DFT results

fluorinated β-Ga2O3(010) with 2.9 terminal and 8.7 bridging F per nm², surface Ga atom (bonded to 2 O and 2 F, and to Cl of the adsorbate; 1.2 Å below the adsorbate-free surface's top heavy atom; one of 2 alike) beside reacted SiMe3Cl (split into C3H9Si (on F) and Cl (on Ga)), adsorption density 0.73 nm⁻² | r2SCAN ΔSCF on r2SCAN+rVV10 geometries (remark: its lab check passed, but had no case like this; the surface is metastable, as it has a lower form; its calibration, in a metal, may not carry over; other products may be lower) | E_B(Ga 2p3/2) (adsorbate-free surface E_vac = 0, calibrated to one experimental line): 1125.49 eV
bare, unpassivated (110) GaAs, surface Ga atom (bonded to 3 As, and to C of the adsorbate; 0.1 Å below the adsorbate-free surface's top heavy atom) beside reacted GaEt3 (split into C4H10Ga (on As) and C2H5 (on Ga)), adsorption density 0.74 nm⁻² | HSE06 ΔSCF on r2SCAN+rVV10 geometries (remark: its lab check passed, but had no case like this; its calibration, in a metal, may not carry over; other products may be lower) | E_B(Ga 2p3/2) (adsorbate-free surface E_vac = 0, calibrated to one experimental line): 1121.43 eV